Simulation summary

r²SCAN run on K2CdAu2(CN)6 in No. 12 finished: magnetic moment per atom = 0.0 μB per atom
r2SCAN+U run on Na5Fe3O8 in No. 12 (remark: the magnetic order is undecided) finished: magnetic moment per atom = 0.0 μB per atom
r2SCAN+U+rVV10 run on MnGeF7 in No. 4 finished: formation energy = -2.6 eV per atom
r²SCAN run on K2PtBiAs in Amm2 finished: computed E_gap = 0.1 eV
r²SCAN run on RbCaIn2P3 in No. 131 finished: formation energy = -0.6 eV per atom
r2SCAN+rVV10 run on SrCuSeF in No. 129 finished: mass density = 5.80 g/cm3, E_hull (compound itself excluded from the hull) = -23 meV atom⁻¹, cohesive energy of the solid = 4.70 eV per atom
r²SCAN run on Cs4Ag5O10 in No. 10 finished: largest atomic magnetic moment = 0.09 μ_B, net magnetization = 0.03 T, modulus of the electron spin polarization P(EF) = 99 %, energetic preference for ferromagnetism over the lowest-lying alternative ordering = 9 meV per magnetic atom
r²SCAN run on CeNiGe3 in No. 65 finished: mass density = 7.37 g/cm3, E_hull (compound itself excluded from the hull) = 19 meV atom⁻¹, cohesive energy of the solid = 4.66 eV per atom, total density of states (TDOS) at EF = 0.53 per eV per atom